First-principles data

rhombohedral CaZn2WO6 in R3 / DFT (PBEsol) / elastic modulus C13: 87.19 GPa / elastic modulus C33: 204.4 GPa / elastic modulus C44: 53.09 GPa / νH: 0.311 / isotropic aggregate VP: 5.845 km/s / polycrystalline shear wave velocity: 3.059 km/s
monoclinic Ir2Hg5 in C2/m, on the lattice of Ir2Ag5 / HISS / electronic density of states near the Fermi level (within about 0.2 eV): 0.408 states/eV per atom
MgSc3O in Pm-3m / DFT (PBEsol) / electronic density of states near the Fermi level (within about 0.2 eV): 0.558 states/eV per atom
In3Al3P5As in Cm / r2SCAN meta-GGA / mh* (harmonic average over directions): 0.339 m₀
hexagonal HfSe in P-6m2 / BEEF-vdW / volume: 19.6 Å³ per atom
VPt in P4/mmm, -1% uniaxial strain along [001] / HSE06 hybrid DFT (remark: without LO-TO splitting) / maximum zone-center phonon frequency (no LO-TO splitting): 247 1/cm
In4BiSb3 in I4mm, at 2 GPa / r2SCAN meta-GGA / volume: 28.5 Å³ per atom
rhombohedral CaNbO3 in R-3c / r2SCAN meta-GGA / ΔEf: -3.09 eV/atom
monoclinic PtNiO4 in C2/m / r²SCAN+D3(BJ) / lowest optical phonon frequency at Γ (imaginary shown as negative): 201.0 1/cm
rhombohedral AlBNAs in R3m, -2% biaxial strain in the (11-20) plane / HSE06 hybrid DFT / calculated energy band gap: 0.85 eV
Ba3V2O8 in R-3m, at 12 GPa / DFT (PBEsol) / calculated minimum direct energy gap: 4.076 eV; vs lab value: Ba3V2O8 (rhombohedral, R-3m) at ambient pressure: optical gap = 4.0 eV (fundamental absorption boundary, optical absorption)
rhombohedral NaLaTe2 in R-3m / r2SCAN meta-GGA / electron effective mass: 0.52 m₀